First-principles data

Compound & System & Theory & Remark & Product desorption energy [eV] \\
\hline
amorphous SiO2 surface with an OH density of 4.1 nm⁻² & etch step (*O)2Si(OH)2 + H2O(g) + H2O(g) → (*O)Si(OH)3 + *OH + H2O(g) (H2O breaking the Si-O back bond, with a second H2O as the proton's relay), initial d(Si–O) = 1.60, 1.63, 1.64, 1.64 Å at one Si site, 1.45 nm² supercell & ωB97M-V//r²SCAN+rVV10 with a CCSD(T) cluster correction & not checked against measurements; a better way to the gas may need less; one patch of a glass that a learned potential made; one site of one small amorphous model; the surface is metastable, as it has a lower form & 0.66 \\